Calculated properties

compound	symmetry	theory	result
Sr3Rh2Sn7	Cmmm	r2SCAN meta-GGA	mean atoms-in-molecules (AIM) charge on Sr 1.36 e; mean atoms-in-molecules (AIM) charge on Rh -1.07 e; mean atoms-in-molecules (AIM) charge on Sn -0.28 e
C36H30Cl6Te3	R-3	r2SCAN+rVV10	mean atoms-in-molecules (AIM) charge on C -0.09 e; mean atoms-in-molecules (AIM) charge on H 0.08 e; mean atoms-in-molecules (AIM) charge on Te 1.49 e; mean atoms-in-molecules (AIM) charge on Cl -0.59 e
barium stannate	Pnma	r2SCAN meta-GGA	mean atoms-in-molecules (AIM) charge on Ba 1.62 e; mean atoms-in-molecules (AIM) charge on Sn 2.39 e; mean atoms-in-molecules (AIM) charge on O -1.34 e
LaRuAl4	Pmma	r2SCAN meta-GGA	mean atoms-in-molecules (AIM) charge on La 1.30 e; mean atoms-in-molecules (AIM) charge on Ru -4.63 e; mean atoms-in-molecules (AIM) charge on Al 0.83 e